HSE06//r2SCAN+rVV10 gives the removal of one surface atom as GeCl(g) on Ge(100)-(2×1), with one OH and one H on each dimer, and every OH on the same side of the row, after replacing 2.3 OH per nm² by Cl (1.28 nm² cell) (remark: not checked against measurements; an upper bound) a ΔE_removal at the most favorable site found, with any ligands drawn from the surface of 4.65 eV. HSE06//r2SCAN+rVV10 predicts that the removal of one surface atom as SiBr4(g) on β-Si3N4(0001) with 6.0 OH and 6.0 NH per nm², in which Br has replaced 6.0 OH per nm² (1.50 nm² cell) (remark: not checked against measurements; an upper bound; the starting surface has a lower form) has a ΔE_removal at the most favorable site found, with any ligands drawn from the surface of 7.08 eV. r2SCAN+rVV10 gives the removal of one surface atom as Si(g) on initially bare Si0.5Ge0.5(100), with buckled dimers (p(2×2)), after adsorbing 3.3 O per nm² (1.23 nm² cell) (remark: not checked against measurements; a rebuilt layer, which a real surface needn't reach; an upper bound; one random arrangement of the alloy) a ΔE_removal at the most favorable site found, with any ligands drawn from the surface of 6.83 eV. RPBE//r2SCAN+rVV10 gives the removal of one surface atom as AlBr3(g) on (1-102)-oriented α-phase Al2O3 (initially adsorbate-free) with 2 Br substituted per O removed, at 4.1 O removed per nm² (1.22 nm² cell) (remark: not checked against measurements; a rebuilt layer, which a real surface needn't reach; an upper bound) a ΔE_removal at the most favorable site found, with any ligands drawn from the surface of 0.68 eV. RPBE//r2SCAN+rVV10 gives the removal of one surface atom as SiF4(g) on Si(100)-p(2×2) + 13.5 F/nm², adsorbed on the bare buckled-dimer surface (1.18 nm² cell) (remark: not checked against measurements; a rebuilt layer, which a real surface needn't reach; an upper bound) a ΔE_removal at the most favorable site found, with any ligands drawn from the surface of 0.89 eV. r2SCAN+rVV10 predicts that the removal of one surface atom as RhBr3(g) on initially unpassivated rhodium (111) surface with bromine adsorbed to an areal density of 5.4 atoms/nm² (0.75 nm² cell) (remark: not checked against measurements; an upper bound; r2SCAN+rVV10's magnetism here may be an artefact) has a ΔE_removal at the most favorable site found, with any ligands drawn from the surface of 8.77 eV. RPBE//r2SCAN+rVV10 gives the removal of one surface atom as AlCl3(g) on RuAl(110) slab, initially bare, with Cl surface coverage of 16.0 atoms per square nanometre (1.00 nm² cell) (remark: not checked against measurements; a rebuilt layer, which a real surface needn't reach; an upper bound; r2SCAN+rVV10's magnetism here may be an artefact) a ΔE_removal at the most favorable site found, with any ligands drawn from the surface of -0.42 eV. r2SCAN+rVV10 predicts that the removal of one surface atom as AsCl3(g) on initially bare GaAs(110) surface at HCl coverage of 2.2 nm⁻² (1.35 nm² cell) (remark: not checked against measurements; an upper bound) has a ΔE_removal at the most favorable site found, with any ligands drawn from the surface of 6.32 eV. RPBE//r2SCAN+rVV10 gives the removal of one surface atom as RuF5(g) on initially unpassivated ruthenium (10-10) surface with fluorine adsorbed to an areal density of 13.1 atoms/nm² (0.92 nm² cell) (remark: not checked against measurements; an upper bound; its electronic state is in doubt; r2SCAN+rVV10's magnetism here may be an artefact) a ΔE_removal at the most favorable site found, with any ligands drawn from the surface of 2.96 eV. r2SCAN+rVV10 predicts that the removal of one surface atom as PH3(g) on initially bare InP(110), after adsorbing 10.9 H per nm² (1.47 nm² cell) (remark: not checked against measurements; a rebuilt layer, which a real surface needn't reach; an upper bound) has a ΔE_removal at the most favorable site found, with any ligands drawn from the surface of 0.73 eV. RPBE//r2SCAN+rVV10 predicts that the removal of one surface atom as TiBr4(g) on initially bare tetragonal SrTiO3(001), TiO2-ended, after replacing 5.0 O per nm² by 2 Br each (1.21 nm² cell) (remark: not checked against measurements; a rebuilt layer, which a real surface needn't reach; an upper bound) has a ΔE_removal at the most favorable site found, with any ligands drawn from the surface of -0.56 eV. rev-vdW-DF2//r2SCAN+rVV10 gives the removal of one surface atom as SiS(g) on (111) surface of CoSi2, terminated by a Si-Co-Si trilayer and initially bare, after adsorbing 8.2 S per square nanometre (1.10 nm² cell) (remark: not checked against measurements; a rebuilt layer, which a real surface needn't reach; an upper bound) a ΔE_removal at the most favorable site found, with any ligands drawn from the surface of 3.39 eV. HSE06//r2SCAN+rVV10 predicts that the removal of one surface atom as H2O(g) on HCl/m-ZrO2(-111) at a coverage of 3.0 HCl per nm², starting from the clean surface (1.33 nm² cell) (remark: not checked against measurements; a rebuilt layer, which a real surface needn't reach; an upper bound) has a ΔE_removal at the most favorable site found, with any ligands drawn from the surface of 1.05 eV. HSE06//r2SCAN+rVV10 predicts that the removal of one surface atom as SiCl4(g) on 4H-SiC(11-20) with 14.9 HCl nm⁻² adsorbed on the initially clean surface (1.07 nm² cell) (remark: not checked against measurements; a rebuilt layer, which a real surface needn't reach; an upper bound) has a ΔE_removal at the most favorable site found, with any ligands drawn from the surface of 3.38 eV. r2SCAN+rVV10 gives the removal of one surface atom as Ag(g) on initially unpassivated silver (111) surface with hydrogen adsorbed to an areal density of 10.4 atoms/nm² (0.86 nm² cell) (remark: not checked against measurements; an upper bound) a ΔE_removal at the most favorable site found, with any ligands drawn from the surface of 3.81 eV. RPBE//r2SCAN+rVV10 predicts that the removal of one surface atom as WF5(g) on tungsten (110) surface with a half-monolayer (2×1) oxygen overlayer in threefold hollow sites, after adsorption of 21.2 fluorine atoms per square nanometer (1.13 nm² cell) (remark: not checked against measurements; a rebuilt layer, which a real surface needn't reach; an upper bound) has a ΔE_removal at the most favorable site found, with any ligands drawn from the surface of 1.37 eV. r2SCAN+rVV10 gives the removal of one surface atom as TaF5(g) on originally bare cubic-phase TaN(100) in which 2.6 N per nm² were replaced by 3 F apiece (0.77 nm² cell) (remark: not checked against measurements; an upper bound; r2SCAN+rVV10's magnetism here may be an artefact; the starting surface has a lower form) a ΔE_removal at the most favorable site found, with any ligands drawn from the surface of 4.11 eV. r2SCAN+rVV10 gives the removal of one surface atom as NbF5(g) on initially unpassivated niobium (110) surface with fluorine adsorbed to an areal density of 9.8 atoms/nm² (0.92 nm² cell) (remark: not checked against measurements; an upper bound) a ΔE_removal at the most favorable site found, with any ligands drawn from the surface of 8.34 eV. rev-vdW-DF2//r2SCAN+rVV10 gives the removal of one surface atom as YBr3(g) on initially bare bixbyite-type Y2O3(111) after O → 2 Br exchange at 1.5 O sites per nm² (1.94 nm² cell) (remark: not checked against measurements; an upper bound) a ΔE_removal at the most favorable site found, with any ligands drawn from the surface of 7.61 eV. RPBE//r2SCAN+rVV10 gives the removal of one surface atom as NH3(g) on AlN(0001), with NH2 on three in four of the top Al atoms and NH3 on the rest, after adsorbing 1.0 HCl per nm² (1.00 nm² cell) (remark: not checked against measurements; a rebuilt layer, which a real surface needn't reach; an upper bound; the polar slab has an unscreened field) a ΔE_removal at the most favorable site found, with any ligands drawn from the surface of 1.00 eV. RPBE//r2SCAN+rVV10 gives the removal of one surface atom as AuCl3(g) on initially unpassivated gold (100) surface with chlorine adsorbed to an areal density of 5.9 atoms/nm² (1.34 nm² cell) (remark: not checked against measurements; an upper bound) a ΔE_removal at the most favorable site found, with any ligands drawn from the surface of 2.08 eV.